First-principles data

compound  space group  case  functional  surface energy [J/m²]
(101)-oriented tetragonal UNi₂B₂C surface  I4/mmm  outermost layer half a plane of U, subsurface Ni  r2SCAN  2.28
TbAu2Si2  I4/mmm  (103) surface, ending in Au over Si  r2SCAN  0.88
(101̄)-oriented monoclinic Na₂Pr₄O₂Cl₉ surface  P2₁/m  outermost layer 2 Cl, subsurface Cl  r2SCAN  0.36
(100)-oriented monoclinic CdSbS₂Br surface  C2/m  outermost layer Sb, subsurface S  r2SCAN  0.25
(001)-oriented tetragonal MgP₂ surface  P4₃2₁2  outermost layer Mg, subsurface P  r2SCAN  0.55
(111)-oriented antiperovskite Ti₃InC surface  Pm3̄m  outermost layer half a plane of C, subsurface Ti₃In  r2SCAN  2.42
(102)-oriented tetragonal Cu₃AsS₄ surface  I4̄2m  outermost layer Cu₃AsS₄, subsurface Cu₃AsS₄  r2SCAN  0.35
Ba4PtTi2O10  Cmce  (010) surface, ending in BaO over Ti  r2SCAN  0.78
(010)-oriented orthorhombic SrMg₂O₃ surface  Immm  outermost layer SrMg₂O₃, subsurface SrMg₂O₃  r2SCAN  1.09
(100)-oriented tetragonal SrLaCrO₄ surface  I4mm  outermost layer SrLaCrO₄, subsurface SrLaCrO₄  r2SCAN+U  1.30
NbRh  P4/mmm  (001) surface, ending in half a plane of Rh over Nb  r2SCAN  2.70
(101̄0)-oriented trigonal Y₃As₂P surface  P3̄m1  outermost layer Y (out of YAs), subsurface As (out of YAs) and YP  r2SCAN  1.63
Zr3C2N  P-3m1  (10-12) surface, ending in Zr3C2N over Zr3C2N  r2SCAN  1.64
Li2Ta4O11  R-3c  (10-14) surface, ending in O (out of TaO2) over Li, TaO (out of TaO2) and O  r2SCAN  1.09
(011)-oriented orthorhombic KAuO₂ surface  Pmmm  outermost layer O, subsurface KAu  r2SCAN  0.31
cubic Laves phase SrPd2  Fd-3m  (100) surface, ending in half a plane of Sr over 2 Pd  r2SCAN  1.06
GaTi3N2  P63/mmc  (10-10) surface, ending in 0.5 Ga (out of GaTi) over Ti (out of TiN), N (out of TiN), Ga0.5Ti (out of GaTi) and TiN  r2SCAN  1.69
(102)-oriented tetragonal AgInSe₂ surface  -  outermost layer AgInSe₂, subsurface AgInSe₂  r2SCAN+rVV10  0.50
Zr6CN  P-31c  (2-1-12) surface, ending in half a plane of C over 2 Zr  r2SCAN  1.85
(112)-oriented tetragonal Ba₃SiO₅ surface  I4/mcm  outermost layer half a plane of Ba, subsurface O  r2SCAN  0.78
(100)-oriented orthorhombic Ga₂SnO₄ surface  Ama2  outermost layer half a plane of SnO, subsurface O  r2SCAN  0.75
Ti3SnC  Cmcm  (010) surface, ending in Sn over 2 Ti  r2SCAN  1.81
(010)-oriented triclinic Tl₃SbS₄ surface  P1̄  outermost layer Tl, subsurface S  r2SCAN+rVV10  0.26
(001)-oriented tetragonal Mg₅TeSe₄ surface  I4̄m2  outermost layer half a plane of Te, subsurface Mg  r2SCAN+rVV10  0.93